Formula; Space group; Case; Method; Remark; Result
B2H6 on pristine rutile-type SnO2(110); -; coverage 0.78 per nm², reacted: split into B2H5 (on O) and H (on O), 2 B-H bonds opened; RPBE-D3//r²SCAN+rVV10; "not checked against measurements; electrons probably enter the slab's conduction band, so it's sensitive to the cell and method; depends on the slab's thickness; other products may be lower"; adsorption energy with surface reaction, referenced to the gas-phase molecule (exothermic negative) -3.52 eV
11.6 HBr nm⁻² on initially bare hexagonal La2O3(0001); -; lateral cell area of 1.20 nm²; RPBE//r²SCAN+rVV10; a rebuilt layer, which a real surface needn't reach; E_vac(modified) − E_vac(unmodified), each relative to the potential deep in the slab 2.00 eV
one P atom on free-standing pristine monolayer 1H-WS2; -; -; RPBE-D3(0) on r²SCAN+rVV10 geometries; "r2SCAN+rVV10 missed the one such barrier measured; the atom probably desorbs more easily than it passes; partly strain, at r2SCAN+rVV10's lattice constant"; sheet-crossing barrier E_b referenced to the landing site 4.14 eV
clean (110) facet of RuAl; -; ordered monolayer of the alkyne C12H5F17 (R-C≡CH → RCC* + ½ H2, R = 1H,1H,2H,2H-perfluorodecyl), grafting density 3.19 molecules/nm², 2 per simulation cell; rev-vdW-DF2; "this kind of calculation missed its lab check; r2SCAN+rVV10's magnetism here may be an artefact; such tilts were far too large"; avg. tail tilt vs. surface normal 40 °
trisilylamine adsorbed on hydroxylated wurtzite ZnO(0001), with 5.6 bridging OH per nm²; -; associative (non-dissociative) adsorption at 0.92 nm⁻²; r²SCAN+rVV10; "the slab has an unscreened polarization field; at best metastable, as a reacted form is lower in r2SCAN+rVV10; a bond of the surface opens"; "surface preparation energy (distortion to the adsorption geometry) 2.38 eV; E(adsorbate in adsorbed geometry) − E(relaxed free adsorbate) 3.98 eV; interaction energy between the distorted adsorbate and distorted surface -7.99 eV; change in nonlocal dispersion energy on adsorption -0.57 eV"
cubic Y2O3; -; hafnium incorporated on the yttrium sublattice paired with hafnium incorporated on the yttrium sublattice (Hf_Y–Hf_Y), charge -1, spin 1/2, on the Y site with 6 O at a mean 2.28 Å and the Y site with 6 O at a mean 2.28 Å, about C1 symmetry, nucleus: O with 4 Y at 2.23 to 2.27 Å, 4.42 Å from the atom with the most spin; HSE06; -; PAW-sphere p spin population of the atom 0.012 electrons
layered hexagonal (held flat) GaN with Be on 4.17% of the cation sites and Zr on 4.17% of the cation sites; -; stress-free, one quasi-random Ga44Be2Zr2N48 cell; r²SCAN+rVV10; -; "cell volume normalised by the number of cation sites 22.30 Å³; lattice parameter ratio c/a 1.435"
bulk AlSb (F-43m) in which Te substitutes for 6.25% of the Sb (N_Te = 1.1×10²¹ cm⁻³); -; host at its undoped r2SCAN+rVV10 lattice constants, with regularly spaced neutral dopants; r²SCAN; the same calculation in HSE06 missed its lab check; relative change in optical effective mass due to spin-orbit coupling for the undoped host with rigid bands at the same electron density 1 %
Sb substituting for Si at the coincidence interface of tetragonal MoSi2(110) with bcc Ta(110); -; one solute atom per 1.06 nm², matched at 3:7 surface cells, rotated by 24.7°, Ta strained by 1.4% and -3.1%; RPBE; "the same calculation in r2SCAN missed its lab check; an idealized interface, with no sites tried inside the Ta; the conductor would break within itself first"; Rice-Wang change in cleavage work per impurity atom (negative when embrittling), impurity left on the MoSi2 side of the cleaved interface -2.12 eV
Ga_As substitutional defect near the HfO2/GaAs(110) interface; -; 3.1 Å from interface 1 toward the GaAs bulk, top (110) GaAs/HfO2 boundary, bonds to 4 Ga; TASK; "one site in one model; a metastable level in HSE06; the same calculation in HSE06 missed its lab check"; "Fermi level position above the GaAs VBM where the stable charge state changes between 0 and -1 0.58 eV; Fermi level position above the GaAs VBM where the stable charge state changes between -1 and -2 0.52 eV"
amorphous In-Ga-Zn oxide (In:Ga:Zn = 2:3:1); -; Ga atom (bonded to 4 O at 1.82 to 1.86 Å), defect-free, quenched sample 4; r²SCAN; "such values missed their lab check; a learned potential made the glass"; "quadrupole interaction constant C_Q of the ⁷¹Ga nucleus -4.5 MHz; asymmetry parameter of the nuclear quadrupole interaction 0.75"
gas-phase dissociation Ga(OH)(Me-amd)2⁺ → Ga(Me-amd)2⁺ + OH; -; Me-amd: N,N'-dimethylacetamidinato; ωB97M-V//ωB97X-D3(BJ); not checked against measurements; 0 K dissociation energy 1.72 eV
monoclinic HfO2; -; nitrogen incorporated on the oxygen sublattice paired with a vacant oxygen site (N_O–Va_O), O sites: CN = 3 to Hf, d_avg = 2.08 Å, and CN = 3 to Hf, d_avg = 2.08 Å, M = 0 μB (q = +3), 1 μB (q = +2), metastable at q = +3; r²SCAN; "one charge is never the lowest (negative U); this method missed its lab check"; "triple donor level (3+/2+) above E_v 0.35 eV; triple donor level (3+/2+) below E_c 4.23 eV"
amorphous gallium zinc oxide with an atomic Ga:Zn ratio of 5:1; -; "Ga atom (bonded to 4 O; 3.24 Å from the defect) at an O vacancy (charge 0; the missing O was bonded to 1 Ga and 2 Zn; nearest metals Ga at 1.5 Å, Zn at 1.6 Å, Zn at 2.5 Å, Ga at 3.2 Å and Ga at 3.5 Å)"; HSE06 on r²SCAN geometries; "such values missed their lab check; a learned potential made the glass; the sign means little, as η is near 1"; quadrupole interaction constant C_Q of the ⁷¹Ga nucleus -20.8 MHz
a single Au adatom at an A step (with a square microfacet) of Zn(0001); -; -; transition-state theory on r²SCAN+rVV10; this method missed its lab check on barriers; "terrace hopping rate per path at 25 °C 2.5e+10 s⁻¹; terrace hopping rate per path at 100 °C 5.5e+10 s⁻¹"
Sc(OH)F(H2O)–NHSc(OH)2(H2O) + H2O (aqueous Sc–N cleavage, ScN cluster model); -; microsolvated by 3 additional waters, hydrolysis in pure water; ωB97M-V/SMD//B3LYP-D4; "this method missed its lab check; the metal has fewer neighbors than in many solids, so may react far more easily than its film; the metal may hold too few waters; ωB97M-V's barriers on metals are below measured ones; forms with a further bridge, which can be much lower, were left out"; "gas-phase electronic energy term in the Gibbs free energy barrier ΔG‡ at 25 °C 27.3 kJ/mol; continuum solvation contribution to ΔG‡ at 25 °C 15.7 kJ/mol; vibrational zero-point term in the activation Gibbs energy at T = 25 °C 5.1 kJ/mol; thermal enthalpy term in the activation free energy at 25 °C -11.4 kJ/mol; −TΔ‡S (25 °C) 24.8 kJ/mol"
AsH3 adsorbed on Si(110), with one H on each top Si atom; -; coverage 0.80 per nm², intact; rev-vdW-DF2//r²SCAN+rVV10; not checked against measurements; adsorption energy, defined as E(adsorbate/surface) − E(surface) − E(free adsorbate) -0.15 eV
gaseous RuO2H; -; name: hydridodioxoruthenium; binary-encounter-Bethe (BEB) theory on G0W0 levels//ωB97X-D3(BJ); not checked against measurements; "total electron ionization (EI) cross-section maximum 8.38 Å²; position of the maximum in the electron ionisation cross-section 90 eV"
C; Fd-3m; Sc on C's site, charge 0, spin 1/2, about Cs symmetry, nucleus: C with 4 C at 1.51 to 1.55 Å, 2.2 Å from the atom with the most spin, mean of 2 alike; r²SCAN on HSE06 geometries; in a test radical the isotropic part was over 25% off the all-electron value; "isotropic ¹³C hyperfine coupling constant 12.2 MHz; dipolar ¹³C hyperfine coupling constant T (A∥ = a_iso + 2T) 2.24 MHz"
C dangling bond (backed by three Si, a C adatom over a second-layer C) with P in place of the C near the interface of SiO2 on the polar faces of 4H-SiC; -; depth 0.4 Å in a-SiO2 from interface 1, on Si-face 4H-SiC (0001); TASK; "one site in one model; the same calculation in HSE06 missed its lab check"; "+2/+1 trap level above the valence band edge of 4H-SiC 0.29 eV; +1/0 trap level above the valence band edge of 4H-SiC 0.60 eV"
the gas-phase protolysis ReF6 + HN(CH3)2 → Re(N(CH3)2)F5 + HF; -; -; ωB97M-V//ωB97X-D3(BJ); -; "Eckart tunneling correction factor for the highest transition state at 100 °C 1.1; Eckart tunneling correction factor for the highest transition state at 200 °C 1.1; Eckart tunneling correction factor for the highest transition state at 300 °C 1; Eckart tunneling correction factor for the highest transition state at 400 °C 1"
CoAl; #221; constant hydrostatic P = 4 GPa, tension ∥ [111], other σ_ij relaxed, σ and ε referenced to the state under P alone; r²SCAN; run without spin, though a magnetic state lies lower at the highest stress; lowest vibrational frequency of a small supercell strained 20% in tension (rigid translations removed, imaginary shown as negative) 2.34 THz
HfO2 with an interfacial layer of SiO2 on Si0.75Ge0.25(001) strained to match silicon; -; "Si atom (bonded to 2 H at 1.48 to 1.50 Å, 1 O at 1.65 Å and 1 Ge at 2.38 Å; bonded to the added H; 0.3 Å into the amorphous SiO2 from the Si0.75Ge0.25/SiO2 interface at the channel's lower face) at interstitial H (charge -1; 1.3 Å into the amorphous SiO2 from the Si0.75Ge0.25/SiO2 interface at the channel's lower face) in a stack"; HSE06; "one small model of the interface; the alloy is an ordered stand-in"; ground-state IAO charge of Si 0.76 e
gas-phase protolysis Pt(CH3)3Cp + CH3CH2OH → Pt(CH3CH2O)(CH3)2Cp + CH4; -; -; PBE0-D3(BJ)//ωB97X-D3(BJ); the same calculation in ωB97M-V missed its lab check on transition metals' reaction enthalpies; ΔH_rxn at 298 K 25.4 kJ/mol